First-principles data

formula	symmetry	case	theory	calculated E_gap [eV]
orthorhombic ordered In₀.₅Ga₀.₅S	Pmn2₁, #31	-	r2SCAN+D4	2.05
monoclinic ordered In₀.₂₅Ga₀.₅Al₀.₂₅Sb	Cm, #8	-	DD-r2SCANH	0.89
monoclinic Mg₄VPAs₆	Cm, #8	-	revM11	5.32
orthorhombic Cu₂SiS₂Te	Imm2, #44	under 12 GPa	HSEsol	1.53
KZnP	P63/mmc	-	DFT-HSE06	1.62
Ge2MoSiO6	R3	-	rVV10	0.00
trigonal ordered Cd₀.₁₂₅Zn₀.₈₇₅S₀.₅Se₀.₅	P3m1, #156	-	r2SCAN+SOC	1.22
Cr2MoVN4	P3m1	-	PBEsol+DMFT	0.00